Crystal & Case & Method & Remark & Result \\
\hline
4H-silicon carbide & Ag on the Si site, 4H polytype, neutral defect on the hexagonal Si site with 3 unpaired electrons & PBEsol & from a small supercell, whose images affect the defect strongly & on-site force constant of Ag (softest direction) 11.7 eV/Å²; on-site force constant of Ag (intermediate direction) 12.0 eV/Å²; on-site force constant of Ag (stiffest direction) 12.0 eV/Å² \\
cyclo[C(CH(CH3)2)CH2CH2CH(CH3)CH2CH2](ads) → cyclo[C(CH(CH3)2)CH2CH2CH(CH3)CH2CH](ads) + H(ads) on Ru(10-11) & - & r²SCAN+rVV10//rev-vdW-DF2 & not checked against measurements & reaction energy (each species adsorbed separately) -0.80 eV \\
OSiMe3/OH-terminated a-SiO2 (2.1 and 2.1 groups/nm², respectively) & band of the antisymmetric Si-O stretch of OH bonded to Si (mixed with the motion of the slab's own bonds; one mode per cell), cell area 1.5 nm² & r²SCAN+rVV10 & such values missed their lab check in r2SCAN+rVV10; one small patch, and a learned potential made the glass & harmonic wavenumber 1054 cm-1; harmonic wavenumber with D in place of H 1019 cm-1 \\
dimerized Si(100) (2×1) with a monolayer of F, one on each dimer atom & surface Si atom (bonded to 3 Si, and to Cl of the adsorbate; 1.5 Å below the adsorbate-free surface's top heavy atom) beside reacted BCl3 (split into BCl2F (with F from the slab, with no bond to the surface) and Cl (on Si)), 0.85 nm⁻² coverage & r²SCAN+rVV10 & other products may be lower & shortest bond length Si-Si 2.35 Å; longest bond length Si-Si 2.42 Å; bond length Si-Cl (to the adsorbate) 2.06 Å \\
bare Ir(111) & reaction BCl3 → BCl2* + Cl* (dissociative adsorption), 1.02 nm² cell & r²SCAN+rVV10 & - & B-Cl distance at the transition state (a bond that the reaction breaks) 2.41 Å; lower bound on the transition state's imaginary frequency 194 cm-1 \\
amorphous Ga-Zn oxide (Ga:Zn = 5:1) & Ga atom (bonded to 5 O; 3.53 Å from the defect) at an O vacancy holding one H (charge +1; as H on metal; the missing O was bonded to 3 Ga; nearest metals Ga at 2.0 Å, Ga at 2.4 Å, Ga at 2.5 Å, Ga at 3.1 Å and Zn at 3.5 Å) & LAK on r²SCAN geometries & such values missed their lab check; a learned potential made the glass; the sign means little, as η is near 1 & quadrupole coupling C_Q of ⁷¹Ga 8.9 MHz \\
non-crystalline Ga-Zn oxide of metal composition Ga:Zn = 2:1 & Ga atom (bonded to 4 O; 3.39 Å from the defect) at an O vacancy (charge 0; the missing O was bonded to 3 Ga; nearest metals Ga at 1.6 Å, Ga at 1.7 Å, Ga at 2.4 Å, Ga at 2.8 Å and Zn at 3.1 Å) & HSE06 on r²SCAN geometries & such values missed their lab check; a learned potential made the glass; includes a lasting rearrangement of the glass & quadrupole coupling C_Q of ⁷¹Ga 17.1 MHz \\
a-HfO2 slab with 6.7 surface OH per nm² & (cyclopentadienyl)tris(dimethylamido)hafnium adsorbed on a full inhibitor layer of bis(dimethylamino)dimethylsilane (bound by SiMe2(NMe2)2 + H* → SiC4H12N* + C2H7N; 1.7 per nm²), 1.19 nm² supercell & optB88-vdW//r²SCAN+rVV10 & not checked against measurements; one patch of a glass that a learned potential made & molecular adsorption energy (negative if bound) -1.01 eV \\
Hf0.5Zr0.5O2, tetragonal, S.G. P42/nmc, 3.12% of cation sites occupied by C & fully relaxed, single Zr16Hf15CO64 SQS & r²SCAN+rVV10 & the tetragonal cell is distorted, and is tetragonal only on average & effective coordination number of O 3.2; mean bond length of O 2.093 Å \\
low-density non-crystalline InGaZnO4 (mass density 5.24 g/cm³) & Ga atom (bonded to 4 O at 1.80 to 1.90 Å), pristine, quenched model 3 & LAK on r²SCAN geometries & such values missed their lab check; a learned potential made the glass & quadrupole coupling C_Q of ⁷¹Ga 19.3 MHz \\
pristine molybdenum (110) substrate & Mo atom (in ClMoO; bonded to O and Cl, and to 3 Mo of the surface) of reacted MoOCl4 (split into ClMoO (on Mo) and 3 × Cl (on Mo)), 0.89 nm⁻² coverage & RPBE ΔSCF on r²SCAN+rVV10 geometries & not checked against measurements; other products may be lower; less sure for a transition metal in a compound & core-level Mo 3d5/2 binding-energy shift (relative to Mo bonded to O and 4 Cl in gaseous MoOCl4, after adding the adsorbate-free surface's work function) -7.62 eV \\
the aqueous cleavage of the Si-O bond of Si(CH3)-O at a corner of the cage Si4O6, whose other corners bear H (a cluster model of a low-k organosilicate) by OH⁻ & 3 further explicit waters, etchant at 1 mol/L, associative path & ωB97M-V/C-PCM//B3LYP-D4 & this method missed its lab check; the change with temperature is unreliable & log10 of the Eyring rate per bond in s⁻¹ (80 °C, 1 mol/L of etchant) 3.4 \\
zinc-blende ZnS(110), with one H2S for each top Zn, a third of them split into SH and H & C atom (in C6H18HfN3; bonded to 3 H and N; one of 6 alike) of the adsorbed product of the step S-H* + Hf(NMe2)4 → S-Hf(NMe2)3* + HNMe2, 0.82 nm⁻² coverage & PBEsol ΔSCF on r²SCAN+rVV10 geometries & not checked against measurements; the surface is metastable, as it has a lower form; the product may have lower forms & core-level C 1s binding-energy shift (relative to C bonded to 3 H and N in gaseous Hf(NMe2)4) -0.75 eV \\
Al vacancy on the Al-terminated (112) surface of D0_22 Al3Hf & topmost atoms moved to the most favorable positions found, as-cut periodicity retained & PBEsol & not checked against measurements; its lowest form is Hf vacancy plus Hf on Al's site & effective formation energy (against the bulk, stoichiometric crystal at 300 °C) 0.99 eV \\
the gas-phase reaction HF + Si(OCH3)(OSiH3)3 → CH3OH + SiF(OSiH3)3 & second reactant: a molecular model of a methoxy group; surface modeled: silica & transition-state theory with Eckart tunneling on PBE0-D3(BJ)//ωB97X-D3(BJ) & not checked against measurements & log10 of the rate constant in cm³ molecule⁻¹ s⁻¹ (100 °C, high-pressure limit) -22.6; log10 of the rate constant in cm³ molecule⁻¹ s⁻¹ (200 °C, high-pressure limit) -20.8; log10 of the rate constant in cm³ molecule⁻¹ s⁻¹ (300 °C, high-pressure limit) -19.7; log10 of the rate constant in cm³ molecule⁻¹ s⁻¹ (400 °C, high-pressure limit) -18.8 \\
interstitial Ru in organosilicate glass (SiCOH) with CH2 making up a quarter of the inter-silicon bridges & averaged over cells with only the lowest-energy site of each counted & DD-PBE0 on r²SCAN geometries & not checked against measurements; the glass is a bond-switching model; this method may prefer other sites & transition level above valence band (+1/0) 4.80 eV; transition level above valence band (0/-1) 6.04 eV \\